r2SCAN+rVV10 with HSE06 band edges predicts that N_S in rock-salt lead sulphide (in the growth that favours it most, with chemical potentials relative to the elements of -1.03 eV for N and -1.34 eV for S) (remark: not checked against measurements) has a formation energy with Fermi level at valence band top (charge +1) of 3.99 eV, a formation energy with Fermi level at valence band top (charge -1) of 3.31 eV and a formation energy with Fermi level in mid gap of 2.91 eV.
r2SCAN with HSE06 band edges predicts that Sn_Zn in ordered ZnSe0.25S0.75 in P-43m (an ordered alloy, in the growth that favours it most, with chemical potentials relative to the elements of 0 eV for Sn and -0.79 eV for Zn) (remark: not checked against measurements) has a formation energy with Fermi level at valence band top (charge +2) of -1.23 eV, a formation energy with Fermi level at valence band top (charge +1) of 0.11 eV, a formation energy with Fermi level at valence band top (charge 0) of 1.65 eV, a formation energy with Fermi level at valence band top (charge -1) of 5.01 eV, a formation energy with Fermi level at valence band top (charge -2) of 8.46 eV and a formation energy with Fermi level in mid gap of 1.62 eV.
DFT-HSE06 gives Ba_Al in ordered In0.125Al0.875N in Cm (an ordered alloy, on the 2a site with 4 N neighbours at a mean 1.91 Å, with the pure elements as reservoirs) (remark: not checked against measurements) a formation energy with Fermi level at valence band top (charge +2) of 5.72 eV, a formation energy with Fermi level at valence band top (charge 0) of 6.67 eV and a formation energy with Fermi level at valence band top (charge -1) of 8.03 eV.
r2SCAN with HSE06 band edges gives Ce substituting for Pb in tetragonal PTO in P4mm (growth conditions chosen to minimise the dopant's formation energy, chemical potentials of -5.8 eV (Ce) and 0 eV (Pb) referenced to the elements) (remark: not checked against measurements) a formation energy with Fermi level at valence band top (charge +2) of -3.00 eV, a formation energy with Fermi level at valence band top (charge +1) of -1.73 eV and a formation energy with Fermi level in mid gap of -0.20 eV.
r2SCAN+rVV10 with HSE06 band edges + a hydrogenic model with r2SCAN's band mass gives Na_i in ordered AlSb0.75As0.25 in P-43m (an ordered alloy, in the growth that favours it most, with chemical potentials relative to the elements of -0.67 eV for Na) (remark: a lower state may be missing; not checked against measurements) a formation energy with Fermi level at valence band top (charge 0) of 1.22 eV.
r2SCAN+rVV10 with HSE06 band edges predicts that Pt_i in rhombohedral germanium monotelluride (in the growth that favours it most, with chemical potentials relative to the elements of -1.45 eV for Pt) (remark: a lower state may be missing; the defect may not keep this charge in a larger cell; not checked against measurements) has a formation energy with Fermi level at valence band top (charge +2) of 2.25 eV and a formation energy with Fermi level at valence band top (charge +1) of 2.15 eV.
r2SCAN+rVV10 with HSE06 band edges gives O_i in 2H-molybdenum ditelluride (in the growth that favours it most, with chemical potentials relative to the elements of -2.78 eV for O) (remark: a lower state may be missing; the defect may not keep this charge in a larger cell; not checked against measurements) a formation energy with Fermi level at valence band top (charge -2) of 4.81 eV.
r2SCAN+rVV10 with HSE06 band edges gives Sr on Al's site in GaAlSb2 in P-4m2 (an ordered alloy, in the growth that favours it most, with chemical potentials relative to the elements of -2.3 eV for Sr and -0.42 eV for Al) (remark: not converged with the cell's size; not checked against measurements) a formation energy with Fermi level at valence band top (charge 0) of 3.04 eV, a formation energy with Fermi level at valence band top (charge -1) of 3.15 eV and a formation energy with Fermi level in mid gap of 2.60 eV.